Relaxed structures from a DFT study of Al on Si's site next to F on C's site in SiC (P63mc); 4H polytype, on the hexagonal site of Si and the quasi-cubic site of C

They can include metastable forms, forms that only their symmetry keeps from distorting, and reference structures, such as a clean host or a free molecule. Many lattices were held, and may come from another functional. Learned potentials proposed many of the starting structures, and made any amorphous part.

A supercell with the defect (1 Al, 79 C, 1 F and 79 Si atoms, charge +1, net moment 1 μB), relaxed in HSE06:
160
Lattice="-6.1558 10.6622 0 7.6948 -2.6655 -10.0772 -12.3116 -5.3311 0" pbc="T T T"
Si -4.638 -2.676 -10.06
Si -6.147 -0.002 -10.071
Si -3.08 0.001 -10.057
Si -4.609 2.656 -10.07
Si -1.539 2.69 -10.057
Si -1.516 -2.682 -10.05
Si 0.026 -0.011 -10.048
C -6.167 -5.318 -8.204
C -3.074 -5.322 -8.202
C -7.703 -2.658 -8.194
C -4.62 -2.661 -8.183
C -1.535 -2.666 -8.174
C 1.534 -2.664 -8.192
C 4.603 -2.66 -8.204
C -9.238 0.004 -8.192
C -6.162 0 -8.18
C -3.068 -0.004 -8.175
C 0.004 0 -8.173
C 3.075 0.003 -8.19
C -10.78 2.673 -8.191
C -7.695 2.668 -8.194
C -4.617 2.67 -8.18
C -1.541 2.67 -8.177
C 1.536 2.668 -8.189
C -6.156 5.331 -8.19
C -3.081 5.33 -8.193
C -0.005 5.327 -8.202
Si -4.624 -6.188 -7.604
Si -3.081 -3.551 -7.557
Si 0.002 -3.557 -7.554
Si -6.167 -3.541 -7.566
Si -7.699 -0.885 -7.559
Si -4.62 -0.883 -7.553
Si 1.542 -0.891 -7.552
Si 4.611 -0.885 -7.566
Si -9.23 1.777 -7.587
Si -6.157 1.777 -7.56
Si -3.081 1.778 -7.553
Si -0.001 1.78 -7.553
Si 3.074 1.78 -7.561
Si -7.695 4.445 -7.568
Si -4.618 4.443 -7.557
Si -1.545 4.447 -7.557
Si 1.534 4.444 -7.567
Si -3.09 7.106 -7.57
Si -0.029 7.101 -7.605
Si -1.536 -0.889 -7.544
C -7.701 -6.216 -5.671
C -3.086 -3.554 -5.66
C -9.239 -3.55 -5.665
C -6.166 -3.531 -5.682
C -10.78 -0.885 -5.667
C -7.708 -0.875 -5.662
C -4.622 -0.882 -5.66
C -1.542 -0.889 -5.655
C 1.535 -0.888 -5.661
C -12.348 1.771 -5.709
C -9.255 1.791 -5.659
C -6.169 1.781 -5.661
C -3.082 1.78 -5.66
C -0.005 1.779 -5.66
C -7.701 4.446 -5.668
C -4.623 4.443 -5.662
C -1.542 4.449 -5.66
C -10.786 4.479 -5.709
C -6.165 7.107 -5.662
C -3.099 7.103 -5.684
Si -10.821 2.696 -5.328
Si -6.176 -5.296 -5.053
Si -9.247 0 -5.051
Si -7.697 2.679 -5.05
Si -9.234 5.333 -5.055
Si -0.001 5.333 -5.054
Si -1.577 7.998 -5.054
Si -7.703 -2.655 -5.046
Si -4.624 -2.658 -5.041
Si -1.544 -2.664 -5.04
Si -6.162 0.005 -5.04
Si -3.08 0.004 -5.038
Si -0.002 0.001 -5.038
Si 3.074 0.003 -5.042
Si -4.621 2.668 -5.043
Si -1.543 2.67 -5.042
Si 1.536 2.665 -5.043
Si -6.156 5.334 -5.043
Si -3.086 5.335 -5.041
Si -4.626 7.997 -5.043
F -11.036 2.815 -3.576
C -9.232 -5.332 -3.153
C -10.773 -2.664 -3.151
C -7.696 -2.652 -3.156
C -4.608 -2.652 -3.152
C -12.309 0.017 -3.155
C -9.218 -0.003 -3.156
C -3.075 0.006 -3.15
C -0.002 0.001 -3.15
C -13.932 2.614 -3.196
C -7.677 2.656 -3.154
C -4.612 2.659 -3.153
C -1.542 2.67 -3.153
C -9.244 5.32 -3.154
C -6.159 5.328 -3.151
C -3.086 5.317 -3.151
C -12.305 5.423 -3.196
C -7.704 7.998 -3.151
C -4.64 7.995 -3.153
C -6.156 0.001 -3.15
Si -10.77 -4.448 -2.524
Si -7.689 -4.427 -2.533
Si -12.315 -1.79 -2.519
Si -9.224 -1.799 -2.517
Si -6.152 -1.775 -2.521
Si -3.079 -1.768 -2.523
Si -13.873 0.895 -2.522
Si -7.68 0.882 -2.505
Si -4.614 0.888 -2.521
Si -1.538 0.891 -2.523
Si -15.407 3.541 -2.535
Al -12.449 3.632 -2.502
Si -6.124 3.559 -2.515
Si -3.079 3.552 -2.523
Si -10.786 6.237 -2.521
Si -7.685 6.232 -2.519
Si -4.618 6.221 -2.524
Si -6.163 8.887 -2.523
Si -10.747 0.654 -2.399
Si -9.014 3.651 -2.397
C -10.769 -4.441 -0.627
C -12.311 -1.776 -0.627
C -9.224 -1.779 -0.626
C -6.153 -1.777 -0.626
C -13.85 0.888 -0.625
C -10.764 0.869 -0.579
C -7.693 0.889 -0.617
C -4.619 0.891 -0.628
C -1.539 0.892 -0.628
C -12.287 3.54 -0.562
C -15.383 3.551 -0.631
C -9.21 3.559 -0.579
C -6.151 3.554 -0.622
C -3.08 3.557 -0.629
C -13.841 6.214 -0.63
C -10.77 6.219 -0.624
C -7.694 6.22 -0.627
C -4.619 6.221 -0.628
C -9.233 8.887 -0.628
C -6.155 8.887 -0.627
Si -10.768 -2.665 -0.01
Si -7.686 -2.675 -0.003
Si -6.151 -0.004 -0.001
Si -3.083 0.002 -0.013
Si -0.001 0.002 -0.014
Si -4.612 2.664 -0.001
Si -1.547 2.667 -0.012
Si -15.384 5.328 -0.014
Si -6.154 5.333 -0.001
Si -3.083 5.333 -0.006
Si -10.772 7.996 -0.004
Si -7.696 7.999 -0.012
Si -4.614 7.998 -0.01
